Simulation summary

formula & space group & case & method & cell parameter a [Å] & unit-cell parameter b [Å] & unit cell dimension c [Å] & density [g/cc] & mean nearest-neighbour (NN) spacing [Å] & minimum distance from Ga to its nearest neighbors [Å] \\
\hline
AlInGaBAs4 & Pm & at 3 GPa & hybrid DFT (HSE06) & 5.605 & 3.836 & 7.738 & 5.209 & 2.276 & 2.406 \\